Task: estimate the DFT-r2SCAN result for sodium iridium sulfide (NaIrS2) (P3m1, trigonal).
Answer: energy of formation -0.78 eV per atom

Task: estimate the DFT-r2SCAN result for the Rh-Mg-In compound Rh3Mg2In (P-3m1, trigonal).
Answer: volume 15.3 Å³ per atom

Q: What does DFT (LDA) give for HfCuSn (F-43m)?
A: The volume is 18.5 Å³ per atom.

Task: estimate the r2SCAN+D3(BJ)-ATM result for silver scandium chloride (Ag3ScCl6) (R-3, rhombohedral) (remark: doubtful).
Answer: mean electron mass 2.03 electron masses

Q: What does DFT-PBEsol give for MgZnGe2As4 (I-4, tetragonal)?
A: The volume is 23.5 Å³ per atom.

Q: What does DFT-PBEsol give for yttrium indium gallium nitride (Y4InGaN6) (P2/m, monoclinic)?
A: The volume is 13.2 Å³ per atom.

Q: What does optB86b-vdW give for lutetium yttrium ruthenium silicide (LuYRu2Si2) (P4mm, tetragonal)?
A: The density of states within about 0.2 eV of the Fermi level is 0.624 states/eV per atom.

Q: What does DFT-r2SCAN give for strontium indium phosphide (SrIn2P2) (R-3m, rhombohedral)?
A: The mean electron mass is 0.09 electron masses.

Q: What does rVV10 give for zinc silicide (Zn2Si) (Immm, orthorhombic) (remark: doubtful: it relaxed to a cell whose proportions differ from the given one's by over 8%)?
A: The computed band gap is 0.00 eV.

Task: estimate the DFT-HSE06 result for InAl2B2N5 (Imm2, orthorhombic).
Answer: computed smallest direct gap 3.521 eV

Q: What does DFT-r2SCAN give for AgAl2O3Br (Cm, monoclinic) (with the lattice vectors of AgAl2O3I)?
A: The mean distance to the nearest neighbour is 1.947 Å and the mean distance from the Br site to its 2 nearest neighbours is 2.590 Å.

Q: What does DFT-PBEsol give for In2Al4AsSb5 (P3m1, trigonal)?
A: The energy of formation is -0.11 eV per atom.